First-principles data

rhombohedral MoTa7 [R-3m], point defect Vac_{Ta}^{0} (next to 3 Mo and 11 Ta), 32-atom simulation cell / r2SCAN / density of states N(E) averaged over approximately EF ± 0.4 eV: 1.125 states/eV per atom
tetragonal Nb4Ru5Zn [P4/mmm] / PBEsol / density of states N(E) averaged over approximately EF ± 0.4 eV: 0.970 states/eV per atom